Cd3TeS2 (Fdd2), F on S's site, site 8a at 0 0 0.64; r2SCAN+rVV10 with HSE06 band edges; transition level (-1/+1) above E$_v$ 1.48 eV; transition level (-1/+1) below E$_c$ 0.20 eV